At the PBEsol with a finer k-mesh on r2SCAN+rVV10 geometries level, (111)-oriented polar orthorhombic Hf0.5Zr0.5O2 (space group Pca2_1) between short-circuited (0001)-oriented ruthenium electrodes (6 cation planes thick, ordered alloy, hcp Ru strained to fit the film, abrupt single-domain model, polarization counted from cubic fluorite, with 1/2 O added and 1/2 H added for each outermost cation at its top interface, polarized toward the top interface) (remark: the same calculation in HSE06 missed its lab check; the film became distorted at an interface) shows a Schottky barrier for electrons Φ_Bn (P away from the contact) of 1.71 eV, an electron Schottky barrier height with polarization pointing toward the interface of 2.27 eV, a p-type SBH (polarization away from the interface) of 2.37 eV and a p-type Schottky barrier with polarisation pointing towards the interface of 1.81 eV.
At the PBEsol on r2SCAN+rVV10 geometries level, the VN(111)/Pca2_1-ZrO2(111)/VN(111) junction in short circuit with N termination of both electrodes (6 cation planes thick, rock-salt VN strained to fit the film, abrupt single-domain model, polarization counted from cubic fluorite) (remark: the same calculation in HSE06 missed its lab check; the electrode is strained by up to 6.5%; an electrode reconstructed) shows a Schottky barrier for electrons Φ_Bn (P away from the contact) of 0.91 eV, an electron Schottky barrier height with polarization pointing toward the interface of 1.24 eV, a p-type SBH (polarization away from the interface) of 2.92 eV and a p-type Schottky barrier with polarisation pointing towards the interface of 2.60 eV.
According to r2SCAN+rVV10, a shorted capacitor of wurtzite Al0.75Sc0.25N (0001) between Co(0001) electrodes (8 cation planes thick, ordered alloy with zigzag chains of the rarer cation, hcp Co strained to fit the film, abrupt single-domain model) (remark: the same calculation in HSE06 missed its lab check; an electrode reconstructed) has a Schottky barrier for electrons Φ_Bn (P away from the contact) of 1.98 eV, an electron Schottky barrier height with polarization pointing toward the interface of 2.33 eV, a p-type SBH (polarization away from the interface) of 2.16 eV and a p-type Schottky barrier with polarisation pointing towards the interface of 1.82 eV.
At the LDA on r2SCAN+rVV10 geometries level, a shorted capacitor of wurtzite Al0.67Sc0.33N (0001) between Pt(111) electrodes (8 cation planes thick, ordered alloy with zigzag chains of the rarer cation, fcc Pt strained to fit the film, single domain, with 1 N added for each outermost cation at its top interface, polarized away from the top interface) (remark: the same calculation in HSE06 missed its lab check; an interface reacted) shows a Schottky barrier for electrons Φ_Bn (P away from the contact) of 1.85 eV, an electron Schottky barrier height with polarization pointing toward the interface of 1.73 eV, a p-type SBH (polarization away from the interface) of 0.88 eV and a p-type Schottky barrier with polarisation pointing towards the interface of 1.00 eV.
At the PBEsol with a finer k-mesh on r2SCAN+rVV10 geometries level, a tetragonal PbTiO3(001) thin film (space group P4mm) with palladium (001) top and bottom electrodes shorted together (16 cation planes thick, ending in TiO2 below and PbO above, fcc Pd strained to fit the film, abrupt single-domain model, polarized away from the top interface) (remark: the same calculation in HSE06 missed its lab check; carriers spilled into the film in r2SCAN+rVV10, so barriers and fields reflect a pinned band edge, not the interface) shows a Schottky barrier for electrons Φ_Bn (P away from the contact) of 1.21 eV, an electron Schottky barrier height with polarization pointing toward the interface of -0.11 eV, a p-type SBH (polarization away from the interface) of 0.38 eV and a p-type Schottky barrier with polarisation pointing towards the interface of 1.70 eV.
According to LDA on r2SCAN+rVV10 geometries, a shorted capacitor of polar (Pca21) Hf0.5Zr0.5O2 (001) between Mo(110) electrodes (8 cation planes thick, ordered alloy, bcc Mo strained to fit the film, abrupt single-domain model, polarization counted from cubic fluorite, with Al in place of all the outermost cations and 1/2 O removed for each outermost cation at its top interface, polarized toward the top interface) (remark: the same calculation in HSE06 missed its lab check) has a Schottky barrier for electrons Φ_Bn (P away from the contact) of 1.26 eV, an electron Schottky barrier height with polarization pointing toward the interface of 0.72 eV, a p-type SBH (polarization away from the interface) of 2.71 eV and a p-type Schottky barrier with polarisation pointing towards the interface of 3.25 eV.
At the HSE06 band edges on the r2SCAN+rVV10 line-up level, a shorted capacitor of wurtzite Al0.75Sc0.25N (0001) between B-ended TiB2(0001) electrodes (8 cation planes thick, ordered alloy with zigzag chains of the rarer cation, AlB2-type TiB2 strained to fit the film, abrupt single-domain model) (remark: this method missed its lab check; the electrode is strained by up to 6.8%) shows a Schottky barrier for electrons Φ_Bn (P away from the contact) of 1.68 eV, an electron Schottky barrier height with polarization pointing toward the interface of 3.00 eV, a p-type SBH (polarization away from the interface) of 3.54 eV and a p-type Schottky barrier with polarisation pointing towards the interface of 2.22 eV.
At the LDA on r2SCAN+rVV10 geometries level, a short-circuited W(110)/Hf0.5Zr0.5O2(001)/W(110) capacitor with a monoclinic (P21/c) film (8 cation planes thick, ordered alloy, clamped to the polar phase's lattice, twofold axis a along the polar phase's long axis, bcc W strained to fit the film, abrupt single-domain model) (remark: the same calculation in HSE06 missed its lab check) shows an average electron Schottky barrier of the top and bottom interfaces of 0.77 eV and a mean VBO of the two electrode interfaces (E_F − E_V) of 2.96 eV.
At the PBEsol with a finer k-mesh on r2SCAN+rVV10 geometries level, a wurtzite-type ZnO(0001) capacitor with Ta-terminated TaN(111) electrodes at zero bias (8 cation planes thick, rock-salt TaN strained to fit the film, single domain) (remark: the same calculation in HSE06 missed its lab check; an interface reacted; sensitive to the k-mesh; carriers spilled into the film in r2SCAN+rVV10, so barriers and fields reflect a pinned band edge, not the interface) shows a Schottky barrier for electrons Φ_Bn (P away from the contact) of -0.50 eV, an electron Schottky barrier height with polarization pointing toward the interface of -0.45 eV, a p-type SBH (polarization away from the interface) of 1.21 eV and a p-type Schottky barrier with polarisation pointing towards the interface of 1.16 eV.
At the HSE06 band edges on the r2SCAN+rVV10 line-up level, a shorted capacitor of tetragonal (P4mm) KNbO3 (001) between Al(001) electrodes (17 cation planes thick, ending in KO, fcc Al strained to fit the film, abrupt single-domain model) (remark: this method missed its lab check; an electrode reconstructed; sensitive to the k-mesh; carriers spilled into the film in r2SCAN+rVV10, so barriers and fields reflect a pinned band edge, not the interface) shows a Schottky barrier for electrons Φ_Bn (P away from the contact) of 0.05 eV, an electron Schottky barrier height with polarization pointing toward the interface of -0.20 eV, a p-type SBH (polarization away from the interface) of 2.85 eV and a p-type Schottky barrier with polarisation pointing towards the interface of 3.10 eV.
According to RPBE on r2SCAN+rVV10 geometries, the CoSi2(001)/Pca2_1-ZrO2(001)/CoSi2(001) junction in short circuit with Si termination of both electrodes (8 cation planes thick, fluorite-type CoSi2 strained to fit the film, abrupt single-domain model, polarization counted from cubic fluorite) (remark: the same calculation in HSE06 missed its lab check) has a Schottky barrier for electrons Φ_Bn (P away from the contact) of 1.22 eV, an electron Schottky barrier height with polarization pointing toward the interface of 1.20 eV, a p-type SBH (polarization away from the interface) of 2.70 eV and a p-type Schottky barrier with polarisation pointing towards the interface of 2.71 eV.
According to HSE06 band edges on the r2SCAN+rVV10 line-up, a shorted capacitor of polar (Pca21) ZrO2 (001) between CoAl(110) electrodes (8 cation planes thick, CsCl-type CoAl strained to fit the film, abrupt single-domain model, polarization counted from cubic fluorite) (remark: this method missed its lab check; the electrode is strained by up to 6.5%; sensitive to spin) has a Schottky barrier for electrons Φ_Bn (P away from the contact) of 1.65 eV, an electron Schottky barrier height with polarization pointing toward the interface of 2.43 eV, a p-type SBH (polarization away from the interface) of 3.91 eV and a p-type Schottky barrier with polarisation pointing towards the interface of 3.12 eV.
At the PBEsol with a finer k-mesh on r2SCAN+rVV10 geometries level, a BaTiO3(001) thin-film capacitor (polar tetragonal P4mm phase) with VN(001) electrodes at zero bias (short circuit) (17 cation planes thick, ending in TiO2, rock-salt VN strained to fit the film, abrupt single-domain model) (remark: the same calculation in HSE06 missed its lab check; carriers spilled into the film in r2SCAN+rVV10, so barriers and fields reflect a pinned band edge, not the interface) shows a Schottky barrier for electrons Φ_Bn (P away from the contact) of -0.06 eV, an electron Schottky barrier height with polarization pointing toward the interface of -0.17 eV, a p-type SBH (polarization away from the interface) of 1.88 eV and a p-type Schottky barrier with polarisation pointing towards the interface of 1.99 eV.
According to HSE06 band edges on the r2SCAN+rVV10 line-up, the short-circuited TiN(111)/Pca2_1-Hf0.5Zr0.5O2(001)/TiN(111) heterostructure with each electrode terminated by its Ti plane (8 cation planes thick, ordered alloy, rock-salt TiN strained to fit the film, abrupt single-domain model, polarization counted from cubic fluorite, with 1 O removed for each outermost cation at its top interface, polarized toward the top interface) (remark: this method missed its lab check; a band edge is near the Fermi level in r2SCAN+rVV10, so carriers may spill into the film) has a Schottky barrier for electrons Φ_Bn (P away from the contact) of 1.25 eV, an electron Schottky barrier height with polarization pointing toward the interface of 0.58 eV, a p-type SBH (polarization away from the interface) of 4.49 eV and a p-type Schottky barrier with polarisation pointing towards the interface of 5.16 eV.
At the RPBE on r2SCAN+rVV10 geometries level, the NiSi2(111)/Pca2_1-ZrO2(111)/NiSi2(111) junction in short circuit with Si termination of both electrodes (6 cation planes thick, fluorite-type NiSi2 strained to fit the film, abrupt single-domain model, polarization counted from cubic fluorite) (remark: the same calculation in HSE06 missed its lab check; the electrode is strained by up to 5.6%) shows a Schottky barrier for electrons Φ_Bn (P away from the contact) of 0.72 eV, an electron Schottky barrier height with polarization pointing toward the interface of 1.09 eV, a p-type SBH (polarization away from the interface) of 3.22 eV and a p-type Schottky barrier with polarisation pointing towards the interface of 2.86 eV.
According to LDA on r2SCAN+rVV10 geometries, a tetragonal PbTiO3(001) thin film (space group P4mm) with platinum (001) top and bottom electrodes shorted together (17 cation planes thick, ending in TiO2, fcc Pt strained to fit the film, abrupt single-domain model, with Nb in place of all the outermost cations at its top interface, polarized away from the top interface) (remark: the same calculation in HSE06 missed its lab check; a band edge may be pinned at the Fermi level) has a Schottky barrier for electrons Φ_Bn (P away from the contact) of 0.24 eV, an electron Schottky barrier height with polarization pointing toward the interface of 0.33 eV, a p-type SBH (polarization away from the interface) of 1.41 eV and a p-type Schottky barrier with polarisation pointing towards the interface of 1.31 eV.
According to r2SCAN+rVV10, a short-circuited metal-ferroelectric-metal capacitor of P4mm PbZr0.5Ti0.5O3(001) with NbO2-terminated SrNbO3(001) as the metal (17 cation planes thick, ending in PbO, ordered alloy, cubic perovskite SrNbO3 strained to fit the film, abrupt single-domain model) (remark: the same calculation in HSE06 missed its lab check; sensitive to spin; carriers spilled into the film in r2SCAN+rVV10, so barriers and fields reflect a pinned band edge, not the interface) has a Schottky barrier for electrons Φ_Bn (P away from the contact) of 0.11 eV, an electron Schottky barrier height with polarization pointing toward the interface of -0.36 eV, a p-type SBH (polarization away from the interface) of 2.70 eV and a p-type Schottky barrier with polarisation pointing towards the interface of 3.17 eV.
At the HSE06 band edges on the r2SCAN+rVV10 line-up level, a tetragonal KNbO3(001) thin film (space group P4mm) with vanadium (001) top and bottom electrodes shorted together (17 cation planes thick, ending in NbO2, bcc V strained to fit the film, abrupt single-domain model) (remark: this method missed its lab check; the electrode is strained by up to 5.8%; sensitive to spin; carriers spilled into the film in r2SCAN+rVV10, so barriers and fields reflect a pinned band edge, not the interface) shows a Schottky barrier for electrons Φ_Bn (P away from the contact) of 0.70 eV, an electron Schottky barrier height with polarization pointing toward the interface of -0.04 eV, a p-type SBH (polarization away from the interface) of 2.21 eV and a p-type Schottky barrier with polarisation pointing towards the interface of 2.94 eV.
According to PBEsol on r2SCAN+rVV10 geometries, a shorted capacitor of tetragonal (P4mm) BaTiO3 (001) between Pd(001) electrodes (17 cation planes thick, ending in BaO, fcc Pd strained to fit the film, abrupt single-domain model) (remark: the same calculation in HSE06 missed its lab check) has a Schottky barrier for electrons Φ_Bn (P away from the contact) of 1.04 eV, an electron Schottky barrier height with polarization pointing toward the interface of 0.79 eV, a p-type SBH (polarization away from the interface) of 0.78 eV and a p-type Schottky barrier with polarisation pointing towards the interface of 1.03 eV.
At the PBEsol with a finer k-mesh on r2SCAN+rVV10 geometries level, a metal-ferroelectric-metal stack of (111)-oriented Pca2_1 Hf0.5Zr0.5O2 and V(111) electrodes at zero bias (6 cation planes thick, ordered alloy, bcc V strained to fit the film, abrupt single-domain model, polarization counted from cubic fluorite) (remark: the same calculation in HSE06 missed its lab check; an electrode reconstructed) shows a Schottky barrier for electrons Φ_Bn (P away from the contact) of 0.81 eV, an electron Schottky barrier height with polarization pointing toward the interface of 0.97 eV, a p-type SBH (polarization away from the interface) of 3.20 eV and a p-type Schottky barrier with polarisation pointing towards the interface of 3.04 eV.
According to PBEsol on r2SCAN+rVV10 geometries, a wurtzite AlN(0001) thin-film capacitor with its top and bottom Ir(110) electrodes shorted together (8 cation planes thick, fcc Ir strained to fit the film, abrupt single-domain model) (remark: the same calculation in HSE06 missed its lab check) has a Schottky barrier for electrons Φ_Bn (P away from the contact) of 2.81 eV, an electron Schottky barrier height with polarization pointing toward the interface of 2.33 eV, a p-type SBH (polarization away from the interface) of 1.40 eV and a p-type Schottky barrier with polarisation pointing towards the interface of 1.87 eV.
At the HSE06 band edges on the r2SCAN+rVV10 line-up level, a shorted capacitor of tetragonal (P4mm) BaTiO3 (001) between RuO2-ended SrRuO3(001) electrodes (17 cation planes thick, ending in BaO, cubic perovskite SrRuO3 strained to fit the film, abrupt single-domain model, with Ca in place of all the outermost cations at its top interface, polarized toward the top interface) (remark: this method missed its lab check; sensitive to spin) shows a Schottky barrier for electrons Φ_Bn (P away from the contact) of 1.50 eV, an electron Schottky barrier height with polarization pointing toward the interface of 0.75 eV, a p-type SBH (polarization away from the interface) of 1.82 eV and a p-type Schottky barrier with polarisation pointing towards the interface of 2.57 eV.
According to LDA on r2SCAN+rVV10 geometries, a short-circuited VN(001)/wurtzite AlN(0001)/VN(001) capacitor (8 cation planes thick, rock-salt VN strained to fit the film, abrupt single-domain model) (remark: the same calculation in HSE06 missed its lab check; the electrode is strained by up to 7.3%; an electrode reconstructed; sensitive to spin) has a Schottky barrier for electrons Φ_Bn (P away from the contact) of 1.78 eV, an electron Schottky barrier height with polarization pointing toward the interface of 1.90 eV, a p-type SBH (polarization away from the interface) of 2.55 eV and a p-type Schottky barrier with polarisation pointing towards the interface of 2.43 eV.
At the LDA on r2SCAN+rVV10 geometries level, a metal-ferroelectric-metal stack of (111)-oriented Pca2_1 Hf0.5Zr0.5O2 and Pd(111) electrodes at zero bias (6 cation planes thick, ordered alloy, fcc Pd strained to fit the film, abrupt single-domain model, polarization counted from cubic fluorite) (remark: the same calculation in HSE06 missed its lab check) shows a Schottky barrier for electrons Φ_Bn (P away from the contact) of 2.03 eV, an electron Schottky barrier height with polarization pointing toward the interface of 1.87 eV, a p-type SBH (polarization away from the interface) of 1.94 eV and a p-type Schottky barrier with polarisation pointing towards the interface of 2.10 eV.
According to PBEsol on r2SCAN+rVV10 geometries, a shorted capacitor of polar (Pca21) HfO2 (001) between O-ended IrO2(100) electrodes (8 cation planes thick, rutile IrO2 strained to fit the film, abrupt single-domain model, polarization counted from cubic fluorite) (remark: the same calculation in HSE06 missed its lab check; the electrode is strained by up to 5.1%; the film became distorted at an interface) has a Schottky barrier for electrons Φ_Bn (P away from the contact) of 3.44 eV, an electron Schottky barrier height with polarization pointing toward the interface of 1.65 eV, a p-type SBH (polarization away from the interface) of 0.91 eV and a p-type Schottky barrier with polarisation pointing towards the interface of 2.70 eV.
According to PBEsol on r2SCAN+rVV10 geometries, a shorted capacitor of polar (Pca21) Hf0.5Zr0.5O2 (111) between Ir(111) electrodes (8 cation planes thick, ordered alloy, fcc Ir strained to fit the film, abrupt single-domain model, polarization counted from cubic fluorite) (remark: the same calculation in HSE06 missed its lab check) has a Schottky barrier for electrons Φ_Bn (P away from the contact) of 1.86 eV, an electron Schottky barrier height with polarization pointing toward the interface of 1.98 eV, a p-type SBH (polarization away from the interface) of 2.16 eV and a p-type Schottky barrier with polarisation pointing towards the interface of 2.04 eV.
At the PBEsol on r2SCAN+rVV10 geometries level, the short-circuited ZrB2(0001)/Pca2_1-ZrO2(001)/ZrB2(0001) heterostructure with each electrode terminated by its B plane (8 cation planes thick, AlB2-type ZrB2 strained to fit the film, abrupt single-domain model, polarization counted from cubic fluorite) (remark: the same calculation in HSE06 missed its lab check) shows a Schottky barrier for electrons Φ_Bn (P away from the contact) of 1.46 eV, an electron Schottky barrier height with polarization pointing toward the interface of 1.58 eV, a p-type SBH (polarization away from the interface) of 2.43 eV and a p-type Schottky barrier with polarisation pointing towards the interface of 2.31 eV.
According to RPBE on r2SCAN+rVV10 geometries, a shorted capacitor of wurtzite GaN (0001) between Hf-ended HfN(111) electrodes (8 cation planes thick, rock-salt HfN strained to fit the film, single domain) (remark: the same calculation in HSE06 missed its lab check; an interface reacted; a band edge is near the Fermi level in r2SCAN+rVV10, so carriers may spill into the film; in GaN, electron barriers came out too high and hole barriers too low) has a Schottky barrier for electrons Φ_Bn (P away from the contact) of 1.08 eV, an electron Schottky barrier height with polarization pointing toward the interface of -0.06 eV, a p-type SBH (polarization away from the interface) of 0.96 eV and a p-type Schottky barrier with polarisation pointing towards the interface of 2.10 eV.
According to LDA on r2SCAN+rVV10 geometries, a shorted GaN thin-film capacitor (wurtzite structure, (0001) orientation) with ZrB2(0001) electrodes terminated by boron (8 cation planes thick, AlB2-type ZrB2 strained to fit the film, abrupt single-domain model) (remark: the same calculation in HSE06 missed its lab check; sensitive to the k-mesh; a band edge is near the Fermi level in r2SCAN+rVV10, so carriers may spill into the film; in GaN, electron barriers came out too high and hole barriers too low) has a Schottky barrier for electrons Φ_Bn (P away from the contact) of -0.01 eV, an electron Schottky barrier height with polarization pointing toward the interface of 1.21 eV, a p-type SBH (polarization away from the interface) of 1.95 eV and a p-type Schottky barrier with polarisation pointing towards the interface of 0.73 eV.
According to PBEsol on r2SCAN+rVV10 geometries, a wurtzite-type AlN(0001) capacitor with N-terminated NbN(111) electrodes at zero bias (8 cation planes thick, rock-salt NbN strained to fit the film, abrupt single-domain model) (remark: the same calculation in HSE06 missed its lab check; an electrode reconstructed) has a Schottky barrier for electrons Φ_Bn (P away from the contact) of 3.64 eV, an electron Schottky barrier height with polarization pointing toward the interface of 2.81 eV, a p-type SBH (polarization away from the interface) of 0.55 eV and a p-type Schottky barrier with polarisation pointing towards the interface of 1.38 eV.
At the PBEsol with a finer k-mesh on r2SCAN+rVV10 geometries level, a PbTiO3(001) thin-film capacitor (polar tetragonal P4mm phase) with TiN(001) electrodes at zero bias (short circuit) (16 cation planes thick, ending in TiO2 below and PbO above, rock-salt TiN strained to fit the film, abrupt single-domain model, polarized away from the top interface) (remark: the same calculation in HSE06 missed its lab check; the electrode is strained by up to 8.1%; sensitive to the k-mesh; carriers spilled into the film in r2SCAN+rVV10, so barriers and fields reflect a pinned band edge, not the interface) shows a Schottky barrier for electrons Φ_Bn (P away from the contact) of -0.02 eV, an electron Schottky barrier height with polarization pointing toward the interface of -0.45 eV, a p-type SBH (polarization away from the interface) of 1.66 eV and a p-type Schottky barrier with polarisation pointing towards the interface of 2.10 eV.
At the HSE06 band edges on the r2SCAN+rVV10 line-up level, a wurtzite Al0.67Sc0.33N(0001) thin-film capacitor with its top and bottom Ir(110) electrodes shorted together (8 cation planes thick, ordered alloy with zigzag chains of the rarer cation, fcc Ir strained to fit the film, abrupt single-domain model) (remark: this method missed its lab check) shows a Schottky barrier for electrons Φ_Bn (P away from the contact) of 2.16 eV, an electron Schottky barrier height with polarization pointing toward the interface of 1.51 eV, a p-type SBH (polarization away from the interface) of 1.89 eV and a p-type Schottky barrier with polarisation pointing towards the interface of 2.54 eV.